Simulation summary

[PET-OMat-S (machine-learned potential)] Mn3Ga2Al (space group Cmmm), +4.5% shear strain between [010] and [001]: lowest optical phonon at the zone centre (negative if imaginary) = 147.2 cm⁻¹
[DFT-r2SCAN] Fe5NiGa2 (space group #139), -3% biaxial strain in the (100) plane: lowest optical phonon at the zone centre (negative if imaginary) = 107.9 cm⁻¹
[PET-OMat-S (machine-learned potential)] ScZr4TaSi4 (space group #83): lowest optical phonon at the zone centre (negative if imaginary) = 113.2 cm⁻¹
[DFT (LDA)] KIrS2 (space group #160): lowest optical phonon at the zone centre (negative if imaginary) = 119.6 cm⁻¹
[DFT-PBEsol] Ag4Co (space group #87): lowest optical phonon at the zone centre (negative if imaginary) = 94.65 cm⁻¹
[DFT-PBEsol] Ga2BSb3 (space group Imm2): lowest optical phonon at the zone centre (negative if imaginary) = 52.30 cm⁻¹
[DFT-HSE06] Zn2Si (space group #225), +2% biaxial strain in the (001) plane, other dimensions held: lowest optical phonon at the zone centre (negative if imaginary) = 125.7 cm⁻¹
[DFT-r2SCAN] NiPtSb2 (space group P-3m1): lowest optical phonon at the zone centre (negative if imaginary) = 79.47 cm⁻¹